| Formula | Space group | Case | Functional | Remark | Result |
|---|---|---|---|---|---|
| (110) orthorhombic AlVO4 surface | Cmcm | 13.6 Å thick film | r²SCAN | - | mean distance to the nearest neighbour 1.717 Å; distance between the film's outermost nuclei 11.04 Å; shortest distance between two atoms 1.654 Å |
| hexagonal Ta2NbN3 | P63/mmc | neutral B in an interstitial position, 48-atom simulation cell | r²SCAN | - | largest shift of a host atom 0.105 Å |
| (110) tetragonal Mg2NbPd3 surface | P4/mmm | 10.3 Å thick film | PET-MAD-S 1.6 (machine-learned potential) | - | surface energy 1.6 J/m2 |
| tetragonal Sr2SiO4 | I4/mmm | - | HSE | doubtful | hole mass (harmonic mean over directions) 1.155 m_e |
| tetragonal KCaAs | P4/nmm | - | TASK | - | mean electron mass 1.01 m_e |
| (10-10) hexagonal YNiIn surface | P-62m | 19.1 Å thick film | WC | - | density of states within about 0.2 eV of the Fermi level 0.834 states/eV per atom |
| (11-20) rhombohedral ordered Cd0.2Hg0.4Zn0.4S surface | R3m | 8.0 Å thick film | HSE | - | surface energy 0.3 J/m2 |
| monoclinic PtIn5 | P21/m | - | r²SCAN | - | density of states within about 0.4 eV of the Fermi level 0.378 states/eV per atom |
| HfTiS2Se2 | P2/m | sheet, 2 layers | r2SCAN+D3(BJ) | - | ionization energy 5.8 eV |
| MnS2 | - | ultrathin sheet | MS-B86bl | - | electron affinity 5.3 eV |
| (110) chalcopyrite ZnSnN2 surface | - | 8.4 Å thick film | GGA-PBEsol | - | ionization energy 5.5 eV |
| (101) tetragonal Ti2Ag surface | I4/mmm | 8.4 Å thick film | EAM (force field) | - | surface energy 1.4 J/m2 |